Simulation summary

crystal; system; functional; remark; result
bare Pnma-NiSi(010) (shortest cell edge along b); "surface Ni atom (bonded to H and 4 Si, and to Si of the adsorbate; 0.2 Å above the adsorbate-free surface's top heavy atom) beside intact adsorbed SiH2(NMe2)2, coverage 0.89 per nm²"; r²SCAN+rVV10; "the thin slab distorts; the surface is metastable, as it has a lower form"; "interatomic distance between bonded Ni and H atoms 1.60 Å; shortest Ni–Si bond 2.24 Å; largest bonded Ni–Si distance 2.39 Å; surface–adsorbate Ni–Si bond length 2.22 Å"
NiAl(110) (clean surface); "surface Ni atom (bonded to H, 6 Al and 4 Ni; 0.1 Å below the adsorbate-free surface's top heavy atom; one of 2 alike) beside reacted H2Se (split into Se (on Al and Ni) and 2 × H (on Ni)), coverage 1.08 per nm²"; r²SCAN+rVV10; other products may be lower; "interatomic distance between bonded Ni and H atoms 1.66 Å; shortest Ni–Al bond 2.40 Å; largest bonded Ni–Al distance 2.53 Å; shortest Ni-Ni bond distance 2.60 Å; longest Ni–Ni bond length 2.84 Å"